Simulation summary

Task: estimate the LDA result for tetragonal Co5CuAl4 in P4/mmm.
Answer: net spin moment 0.08 Bohr magnetons per atom

Q: What does PBEsol give for tetragonal HfPdAu in I4mm?
A: The elastic stiffness coefficient c13 is 129.4 GPa, the elastic stiffness coefficient c33 is 326.5 GPa, the elastic stiffness coefficient c44 is 75.98 GPa and the Poisson's ratio νH in the Hill approximation is 0.338.

Task: estimate the r2SCAN result for trigonal Hf9Ta2NbO3 in P-3m1 (-1.5% [0001] uniaxial strain).
Answer: N(E) within ~0.4 eV of EF 0.544 states/eV per atom, total energy per atom referenced to zero strain 3.691 meV atom⁻¹ and uniaxial stress σ (positive in tension) -4.409 GPa

Q: What does HSE06 give for cubic BaBiO3 in Pm-3m (3 GPa)?
A: The calculated electronic band gap is 0.00 eV.

Q: What does vdW-DF2 give for tetragonal KCuH3 in I4/mmm?
A: The V/N is 13.8 Å^3/atom.

Task: estimate the LC-ωPBE result for K2NiF4-type Ca2GeO4 (+1.5% [110] uniaxial strain).
Answer: calculated lowest direct bandgap 11.18 eV

Task: estimate the HLE17 result for tetragonal SnHgZn2S4 in I-42m.
Answer: hole effective mass mh* harmonically averaged over directions 1.680 m_e

Q: What does r2SCAN+D3(BJ) give for SiH4 in I-43m?
A: The calculated lowest direct bandgap is 7.429 eV.

Q: What does PBEsol give for orthorhombic Co2PtSiGe in Amm2 (6 GPa)?
A: The V/N is 13.4 Å^3/atom.

Q: What does rMS-RPBEl give for trigonal HfVS2Se2 in P-3m1 (remark: doubtful: it includes the strain energy of another functional's geometry)?
A: The E_form is -1.04 eV per atom.

Task: estimate the r2SCAN+D3(BJ) result for hexagonal WMo3S4Te4 in P-6m2.
Answer: V/N 21.3 Å^3/atom

Task: estimate the r2SCAN result for monoclinic Mg2BeCd2HgS6 in Pm.
Answer: average distance from the S site to its first coordination shell 2.444 angstrom